GGA-PBEsol predicts that substitutional Cu on Si sites at the (114)[11̄0] symmetric tilt grain boundary of C11b-WSi₂ (areal solute density 1/0.82 nm⁻²) (remark: not checked against measurements) has an energy of the solute at its most stable segregation site minus that on a substitutional site in bulk WSi₂ of -1.15 eV.